| crystal | system | theory | remark | binding energy (positive if bound) relative to interstitial H 7.9 Å into the Si (Fermi level at the VBM of Si) [eV] | binding energy (positive if bound) relative to interstitial H 7.9 Å into the Si (Fermi level at mid-gap of Si) [eV] | binding energy (positive if bound) relative to interstitial H 7.9 Å into the Si (Fermi level at the CBM of Si) [eV] |
|---|---|---|---|---|---|---|
| B on Si's site with added H near the interface of HfO2 on Si(001) | 3.1 Å into the Si from interface 1, the upper (001) face of Si against HfO2 | r2SCAN | one site in one model; the passivant doesn't stay bonded at the defect; its depth differs with its charge; not checked against measurements | 1.20 | 1.20 | 0.82 |